First-principles data

Cd$_4$ZnSTe$_4$ (space group Imm2, no. 44), (100) facet, 8.9 Å thick layer by GGA-PBEsol (remark: doubtful: the cells may differ in a second way, such as a distortion that only some of them made, so their differences needn't come from the stated change) => calculated minimum direct band gap 1.269 eV
CsPdTe (space group C2/m, no. 12), (010) facet, 6.9 Å thick layer by DFT-LDA => calculated minimum direct band gap 0.218 eV